Calculated properties

* NaAgLiRhH6 (F-43m): RPA@r²SCAN (remark: doubtful: the cell and its end members may not have kept one structure) enthalpy of mixing ΔH_mix from the Fm3̄m end members Na₂LiRhH₆ and Ag₂LiRhH₆ 0.793 meV/atom